Computed values

We ran PBEsol on Ga₃Al₂N₂P₃ in Cm (remark: without LO-TO splitting) and found that its top optical phonon is 648 cm-1.